According to rev-vdW-DF2, solid Co2(C8H17N2)4 (C8H17N2 has SMILES CC[N-]C(C)=NC(C)(C)C) (molecular solid, space group: P21/c, formula units per primitive cell: 4) has a volumetric mass density of 1.251 g/cc and a lattice parameter along the unique axis of 16.693 Å.

At the PBEsol level, randomly placed In atoms on W sites in W in Im-3m (3.0 per 100 lattice sites) shows a mass per unit volume of 19.3 g/cc and a (V − V_perfect)/V_perfect at equal number of lattice sites (uncertainty ≥ 0.5 pp) of 0.7 %.

According to rev-vdW-DF2, solid Hf(C5H15N2Si)3Cl (C5H15N2Si has SMILES CN(C)[N-][Si](C)(C)C) (molecular crystal, P21/c symmetry, primitive-cell Z = 4, hypothetical structure with the Zr analogue as template) has a volumetric mass density of 1.434 g/cc and a lattice parameter along the unique axis of 10.127 Å.

According to PBEsol, randomly placed Ar atoms on Ru sites in RuAl in Pm-3m (6.1 per 100 lattice sites, or 12% of the Ru sites) (remark: many defects may have changed form on relaxing) has a mass per unit volume of 7.17 g/cc and a (V − V_perfect)/V_perfect at equal number of lattice sites (uncertainty ≥ 0.5 pp) of 5.8 %.

According to PBEsol, randomly placed Ar atoms on Al sites in nickel monoaluminide (NiAl) in Pm-3m (12% of Al sites, equivalent to 6.1 per 100 total lattice sites) (remark: the lattice partly rebuilt itself on relaxing; a cell changed shape, which a film might not allow) has a mass per unit volume of 5.58 g/cc and a (V − V_perfect)/V_perfect at equal number of lattice sites (uncertainty ≥ 0.5 pp) of 11.4 %.

At the PBEsol level, randomly placed Al vacancies in Sc2Al in P63/mmc (5.9 per 100 lattice sites, or 18% of the Al sites) (remark: many defects may have changed form on relaxing) shows a mass per unit volume of 3.07 g/cc and a (V − V_perfect)/V_perfect at equal number of lattice sites (uncertainty ≥ 0.5 pp) of -2.3 %.

At the r2SCAN+rVV10 level, tetragonal (P42/nmc) HfO2 with La on 12.5% of the cation sites and compensating vacancies on 3.12% of the O sites, with the dopants filling adjacent cation planes in turn, normal to the polar phase's a axis (stress-free, Hf28La4O62 cell) (remark: the tetragonal cell is distorted, and is tetragonal only on average) shows a mass per unit volume of 9.926 g/cc and an ω_eff of the polar phonons of 219 cm⁻¹.

At the PBEsol level, randomly placed Zr atoms on Si sites in Zr2Si in I4/mcm (6.2 per 100 lattice sites, or 19% of the Si sites) shows a mass per unit volume of 6.30 g/cc and a (V − V_perfect)/V_perfect at equal number of lattice sites (uncertainty ≥ 0.5 pp) of 3.4 %.

According to r2SCAN+rVV10, tetragonal (P42/nmc) HfO2 co-doped with 9.38 at.% Y and 9.38 at.% V (cation basis) (0 GPa, Hf26Y3V3O64 quasirandom supercell, single configuration) (remark: the tetragonal cell is distorted, and is tetragonal only on average) has a mass per unit volume of 9.457 g/cc.

At the PBEsol level, randomly placed V atoms on Ir sites in iridium (Ir) in Fm-3m (defect-to-lattice-site ratio 12.0:100) shows a mass per unit volume of 20.9 g/cc and a (V − V_perfect)/V_perfect at equal number of lattice sites (uncertainty ≥ 0.5 pp) of -1.3 %.

According to r2SCAN+rVV10, Al0.67Sc0.33N:As (wurtzite, 8.33% of anion sites substituted) (0 GPa, Al32Sc16N44As4 quasirandom supercell, single configuration) has a mass per unit volume of 3.531 g/cc, an effective IR-active phonon frequency for E ⊥ c of 557 cm⁻¹ and an ω_eff,∥ of the polar phonons (∥ c) of 471 cm⁻¹.

According to rev-vdW-DF2, solid Os(tmeda)(acac)2 (molecular crystal, P-1 symmetry, primitive-cell Z = 2, hypothetical structure with the Ru analogue as template) has a volumetric mass density of 1.848 g/cc.

At the PBEsol level, randomly placed Sn atoms on Mo sites in molybdenum (Mo) in Im-3m (defect-to-lattice-site ratio 3.0:100) shows a mass per unit volume of 10.5 g/cc and a (V − V_perfect)/V_perfect at equal number of lattice sites (uncertainty ≥ 0.5 pp) of 0.8 %.

According to PBEsol, randomly placed Ge atoms on Ta sites in tantalum (Ta) in Im-3m (defect-to-lattice-site ratio 6.0:100) has a mass per unit volume of 16.7 g/cc and a (V − V_perfect)/V_perfect at equal number of lattice sites (uncertainty ≥ 0.5 pp) of -0.9 %.

At the PBEsol level, randomly placed La vacancies in LaSi2 in I41/amd (6.2 per 100 lattice sites, or 19% of the La sites) (remark: from only two cells) shows a mass per unit volume of 4.54 g/cc and a (V − V_perfect)/V_perfect at equal number of lattice sites (uncertainty ≥ 0.5 pp) of -1.9 %.

According to PBEsol, randomly placed S atoms on Si sites in cobalt disilicide (CoSi2) in Fm-3m (4% of Si sites, equivalent to 2.9 per 100 total lattice sites) has a mass per unit volume of 5.11 g/cc and a (V − V_perfect)/V_perfect at equal number of lattice sites (uncertainty ≥ 0.5 pp) of 0.0 %.